NH4I3 (Pnma): calculated and measured properties

Density. Experiment gives 3.749 g/cm³ (orthorhombic), 3.817 g/cm³ (single crystal, X-ray density, X-ray diffraction) and 3.75 g/cm³. Calculations give 3.97 g/cm³ with r²SCAN+rVV10.

Formation energy. Measurements give -216 kJ/mol, or -0.28 eV/atom (formation enthalpy, orthorhombic). Calculations give -0.387 eV/atom with r²SCAN+rVV10.